| Formula | System | Theory | Remark | Result |
|---|---|---|---|---|
| breaking of the boron–oxygen bond of BF₂–OSi(OH)₃, a molecular model of borosilicate glass, by solvent water | neat H₂O, associative path, 3 added explicit H₂O | ωB97M-V/SMD//B3LYP-D4 | this method missed its lab check | relative Gibbs energy of the pre-reactive complex (25 °C, separated reactants as zero) 7.2 kJ mol⁻¹; free energy of intermediate 1 (adduct) at 25 °C with respect to the separated reactants -36.8 kJ mol⁻¹; free energy at 25 °C of the second activated complex (3 hydrogen transfers) relative to the sum of the individual reactant free energies -12.9 kJ mol⁻¹; G_rel of intermediate 2 (adduct, 25 °C, reference: reactants at infinite separation) -13.6 kJ mol⁻¹; TS3 free energy vs. free reactants (B-O bond rupture, 25 °C) 6.6 kJ mol⁻¹; product-complex free energy at 25 °C, referenced to the free reactants -21.9 kJ mol⁻¹ |
| aqueous-phase attack of the OH⁻ ion that cleaves the Si–N bond of Si(NH₂)₂F-NHSiH₃ (a cluster representing silicon nitride) | associative pathway, 3 additional explicit waters, etchant concentration 1 mol/L | r2SCAN-D4/SMD//B3LYP-D4 | this method missed its lab check | relative Gibbs energy of the pre-reactive complex (25 °C, separated reactants as zero) 25.2 kJ mol⁻¹; ΔG‡(TS1) vs. separated reactants (Si–O formation, 25 °C) 47.8 kJ mol⁻¹; free energy of intermediate 1 (adduct) at 25 °C with respect to the separated reactants -9.0 kJ mol⁻¹; free energy of the hydrogen-transfer transition state TS2 with respect to the isolated reactants at 25 °C 20.3 kJ mol⁻¹; G_rel of intermediate 2 (adduct, 25 °C, reference: reactants at infinite separation) 19.6 kJ mol⁻¹; Gibbs free energy change from the isolated reactants to the third transition state (coupled Si-N cleavage and H transfer) at 25 °C 20.5 kJ mol⁻¹ |